K4HgAs2 [R-3m] | r2SCAN+rVV10 | bulk modulus B 18 GPa
Li4CaEuPb2 [R-3m] | r2SCAN+rVV10 | bulk modulus B 34 GPa
B2 YMg [Pm-3m] | GGA-PBE | bulk modulus B 41 GPa [lab value: bulk modulus = 42 GPa (Voigt average from measured stiffnesses)]
ScNiGa [P-62m] | r²SCAN | bulk modulus B 121 GPa